First-principles data

- InSiSe3 (No. 162): r2SCAN and r2SCAN+rVV10 high-frequency dielectric constant 7.68, lattice contribution to the permittivity ε_latt 5.50, refr. index 2.77, birefringence 0.548, sub-bandgap reflectance 0.221, electronic polarizability 20.6 Å³ per formula unit
- Cd3O2Cl2 (No. 14): DFT-HSE06 high-frequency dielectric constant 3.89, refr. index 1.97, birefringence 0.055, sub-bandgap reflectance 0.107, electronic polarizability 15.2 Å³ per formula unit
- NiF3 (No. 148): PBEsol+U high-frequency dielectric constant 4.71, lattice contribution to the permittivity ε_latt 2.04, refr. index 2.17, birefringence 0.093, sub-bandgap reflectance 0.136, electronic polarizability 5.75 Å³ per formula unit
- GaAlO3 (No. 33): DFT-r2SCAN high-frequency dielectric constant 3.43, lattice contribution to the permittivity ε_latt 11.1, refr. index 1.85, birefringence 0.030, sub-bandgap reflectance 0.089, electronic polarizability 5.09 Å³ per formula unit
- Ba3In2O5F2 (No. 139): DFT-r2SCAN high-frequency dielectric constant 3.59, lattice contribution to the permittivity ε_latt 18.9, refr. index 1.89, birefringence 0.089, sub-bandgap reflectance 0.095, electronic polarizability 22.2 Å³ per formula unit
- MnF5 (Pnma): r2SCAN+U+rVV10 and HSE06 (remark: has imaginary modes) high-frequency dielectric constant 2.79, refr. index 1.67, birefringence 0.121, sub-bandgap reflectance 0.063, electronic polarizability 6.92 Å³ per formula unit, highest polar LO phonon frequency 803 cm^-1
- Li5ReO6 (No. 12): DFT-HSE06 high-frequency dielectric constant 3.92, refr. index 1.98, birefringence 0.063, sub-bandgap reflectance 0.108, electronic polarizability 12.1 Å³ per formula unit
- Ba3SrNb2O9 (P63/mmc): DFT-r2SCAN (remark: has imaginary modes) high-frequency dielectric constant 3.81, refr. index 1.95, birefringence 0.093, sub-bandgap reflectance 0.104, electronic polarizability 28.8 Å³ per formula unit, highest polar LO phonon frequency 819 cm^-1